{"formula": "Cu1 Mg3 Pt1 Y3 Zn1", "sg": "P3, trigonal", "case": "neutral magnesium self-interstitial (Mg_i), 27-atom simulation cell, with respect to the elemental phases", "xc": "HSE06", "remark": "doubtful: it includes the strain energy of another functional's geometry", "defect formation energy [eV]": 2.23}
{"formula": "TaNb2MoCo12", "sg": "I4mm", "case": "neutral Ta-on-Co antisite (site 1 of 4), 32-atom cell, from the pure elements", "xc": "r2SCAN+rVV10", "defect formation energy [eV]": 1.12}
{"formula": "Mn1 Pt9 Sc2", "sg": "P4/mmm, tetragonal", "case": "neutral manganese on the platinum site (Mn_Pt) (site 1 of 4), 24-atom simulation cell, with respect to the elemental phases", "xc": "LDA", "remark": "doubtful: it includes the strain energy of another functional's geometry", "defect formation energy [eV]": 0.71}
{"formula": "In5AlAs2Sb4", "sg": "Pm", "case": "neutral Sb-on-In antisite (site 3 of 5), 24-atom cell, from the pure elements", "xc": "PBEsol", "remark": "doubtful", "defect formation energy [eV]": 1.35}